Simulation summary

YSbO<sub>3</sub> in R3m was studied in M06-HF, where its computed smallest direct gap equals 10.84 eV.